{"formula": "ThGa", "sg": "Pnma", "case": "+0.75% uniaxial strain along [001]", "xc": "DFT-r2SCAN", "longest distance from Th to its first shell of neighbours [Å]": 3.305, "mean transverse strain [%]": -0.205}